{"compound": "SrVO3(001)/Pca2_1-Hf0.5Zr0.5O2(001)/SrVO3(001) heterostructure in short circuit with VO2 electrode termination at both interfaces", "system": "8 cation planes thick, ordered alloy, cubic perovskite SrVO3 strained to fit the film, abrupt single-domain model, polarization counted from cubic fluorite", "method": "PBEsol on r2SCAN+rVV10 geometries", "remark": "the same calculation in HSE06 missed its lab check; the electrode is strained by up to 6.8%; an electrode reconstructed; sensitive to spin", "hole SBH at the interface on the head side of the polarization vector [eV]": 1.48}